We ran r²SCAN+rVV10 on Ba4TiAs4 (space group No. 218) and found that its elastic stiffness constant C11 is 76.6 GPa, its elastic stiffness constant C12 is 24.5 GPa and its elastic stiffness constant C44 is 15.5 GPa.
We ran r2SCAN on ScTi2Ni3 (space group P4/mmm) and found that its elastic stiffness constant C11 is 213 GPa, its elastic stiffness constant C12 is 126 GPa, its elastic stiffness constant C13 is 94.1 GPa, its elastic stiffness constant C33 is 252 GPa, its elastic stiffness constant C44 is 43.0 GPa and its elastic stiffness constant C66 is 60.4 GPa.
When CoNiRhPt (space group No. 119) is calculated with r2SCAN, the elastic stiffness constant C11 is 333 GPa, the elastic stiffness constant C12 is 157 GPa, the elastic stiffness constant C13 is 195 GPa, the elastic stiffness constant C33 is 310 GPa, the elastic stiffness constant C44 is 152 GPa and the elastic stiffness constant C66 is 133 GPa.
We ran r²SCAN+rVV10 on ordered Ba0.5Ca1.5Ni (space group No. 12) and found that its elastic stiffness constant C11 is 32.6 GPa, its elastic stiffness constant C12 is 10.0 GPa, its elastic stiffness constant C13 is 11.6 GPa, its elastic stiffness constant C22 is 46.0 GPa, its elastic stiffness constant C23 is 10.8 GPa and its elastic stiffness constant C33 is 32.2 GPa.
When Y2BiGaS6 (space group No. 11) is calculated with r²SCAN+rVV10, the elastic stiffness constant C46 is -1.7 GPa.
We ran r²SCAN+rVV10 on C2H8Cl3CuN (space group P-1) and found that its elastic stiffness constant C45 is -1.0 GPa, its elastic stiffness constant C46 is 0.5 GPa and its elastic stiffness constant C56 is -3.7 GPa.
When Pd3Cu5Au3 (space group Cm) is calculated with r2SCAN, the elastic stiffness constant C46 is 5.2 GPa.
When Ca8Mg2Ga (space group C2/m) is calculated with r2SCAN, the elastic stiffness constant C11 is 32.5 GPa, the elastic stiffness constant C12 is 14.4 GPa, the elastic stiffness constant C13 is 16.5 GPa, the elastic stiffness constant C22 is 38.0 GPa, the elastic stiffness constant C23 is 18.0 GPa and the elastic stiffness constant C33 is 36.4 GPa.